Simulation summary

PBEsol predicts that CdMg2O3 [C2/m, #12] (-0.75% biaxial strain in the (100) plane) (remark: doubtful) has a hole mass (harmonic mean over directions) of 1.234 m_e.

PBE+D3(BJ) gives GaInSe2 [P-6m2, #187] a hole mass (harmonic mean over directions) of 0.155 m_e.

PBEsol predicts that β-plumbous fluoride (+2.4% biaxial strain in the (001) plane) has a hole mass (harmonic mean over directions) of 3.323 m_e, an energy relative to the unstrained cell of 6.363 meV/atom and a mean in-plane stress, positive in tension of 2.806 GPa.

PBE+D3(BJ) predicts that SnGeSiN4 [Pm, #6] (+0.5% uniaxial strain along [100]) (remark: doubtful) has a hole mass (harmonic mean over directions) of 3.020 m_e.

PW91 gives MgKSb [P4/nmm, #129] (-4.5% biaxial strain in the (001) plane, other dimensions held) a hole mass (harmonic mean over directions) of 0.467 m_e.

PBE gives Sc2Sb2SeTe5 [Pm, #6] a hole mass (harmonic mean over directions) of 0.506 m_e.

r2SCAN gives GeSiO4 [Cmmm, #65] a hole mass (harmonic mean over directions) of 1.296 m_e.

PBE+D3 predicts that SnPbO2 [P4mm, #99] (+1% uniaxial strain along [001]) (remark: doubtful) has a hole mass (harmonic mean over directions) of 2.178 m_e.

LDA gives In2Cd3GeO8 [Cm, #8] (-3% uniaxial strain along [100], other dimensions held) a hole mass (harmonic mean over directions) of 3.503 m_e and a uniaxial stress, positive in tension of -7.755 GPa.

r2SCAN gives HfCdSi2O7 [C2, #5] a hole mass (harmonic mean over directions) of 2.401 m_e.

r2SCAN gives PbGeSi2O8 [P3m1, #156] (remark: doubtful) a hole mass (harmonic mean over directions) of 2.788 m_e.

PBEsol gives SnSi3O8 [C2] (at 6 GPa) a hole mass (harmonic mean over directions) of 2.250 m_e.

GLLB-SC gives SnGeSi10 [Cm] (-3% biaxial strain in the (100) plane, other dimensions held) a hole mass (harmonic mean over directions) of 0.229 m_e.

PBE+D3 predicts that Al5NP4 [Imm2] (+1.6% uniaxial strain along [010], other dimensions held) has a hole mass (harmonic mean over directions) of 0.438 m_e, an energy relative to the unstrained cell of 2.761 meV/atom and a uniaxial stress, positive in tension of 2.972 GPa.

PBE gives B3 aluminum monophosphide (+0.8% biaxial strain in the (111) plane) a hole mass (harmonic mean over directions) of 0.344 m_e, an energy relative to the unstrained cell of 1.464 meV/atom and a mean in-plane stress, positive in tension of 1.441 GPa.

r2SCAN gives ZnAu2O4 [I41/amd, #141] a hole mass (harmonic mean over directions) of 1.756 m_e.

PBEsol gives GeHf2O6 [C222] (at 1 GPa) (remark: doubtful) a hole mass (harmonic mean over directions) of 2.857 m_e.

mBJ predicts that SnGe2SiO8 [Imm2, #44] (at 12 GPa) has a hole mass (harmonic mean over directions) of 1.545 m_e.

PBEsol+D3(BJ) gives MgCd5S5Se [P31m, #157] a hole mass (harmonic mean over directions) of 0.377 m_e.

r2SCAN+D3(BJ) predicts that GaIn3Se4 [P3m1, #156] (+0.5% uniaxial strain along [0001]) has a hole mass (harmonic mean over directions) of 0.220 m_e.

LDA predicts that GaSc2YN4 [I4/mmm, #139] has a hole mass (harmonic mean over directions) of 0.396 m_e.

PBEsol predicts that HfAl2SrO6 [R32, #155] (remark: doubtful) has a hole mass (harmonic mean over directions) of 1.041 m_e.

PBE gives SnSiO4 [Cmmm] a hole mass (harmonic mean over directions) of 1.469 m_e.

r2SCAN gives ZrBi2PbO6 [R32, #155] (at 6 GPa) a hole mass (harmonic mean over directions) of 0.682 m_e.

LDA predicts that TiZr2GeO8 [Cm, #8] (remark: doubtful) has a hole mass (harmonic mean over directions) of 3.039 m_e.

PBE gives ZnMg3Se4 [P-43m, #215] (on the lattice of ZnCd3Se4) a hole mass (harmonic mean over directions) of 0.420 m_e, a shear modulus (Hill average) of 18.67 GPa, a Young's modulus (Hill average) of 47.36 GPa, an elastic constant C11 of 50.38 GPa and an elastic constant C12 of 26.00 GPa.

rev-vdW-DF2 gives Pb2MgO3 [P4mm, #99] a hole mass (harmonic mean over directions) of 1.833 m_e.

PBE predicts that a sheet of SnPtS2Se2 (+2.4% biaxial strain in its plane) has a hole mass (harmonic mean over directions) of 0.479 m_e, an energy relative to the unstrained cell of 11.70 meV/atom and a mean in-plane stress, positive in tension of 1.954 N/m.

revPBE+D3(BJ) gives an atomically thin sheet of AgP2BiSe6 (-3% biaxial strain in its plane) a hole mass (harmonic mean over directions) of 1.237 m_e.

PBEsol gives InAl2Sc3N6 [C2/m, #12] a hole mass (harmonic mean over directions) of 0.293 m_e, a shear modulus (Hill average) of 150.0 GPa and a Young's modulus (Hill average) of 364.0 GPa.

PBEsol gives Ca2Sr2As2O [Cmm2, #35] (+2% biaxial strain in the (100) plane, other dimensions held) a hole mass (harmonic mean over directions) of 0.335 m_e, an energy relative to the unstrained cell of 7.366 meV/atom and a mean in-plane stress, positive in tension of 2.374 GPa.

PBEsol gives Nb2YLaO8 [C2, #5] (+6.75% shear strain between [100] and [010]) (remark: doubtful) a hole mass (harmonic mean over directions) of 1.843 m_e.